Simulation summary

* Ti18Al5Sn7N9 (space group No. 1): r²SCAN bulk modulus 150 GPa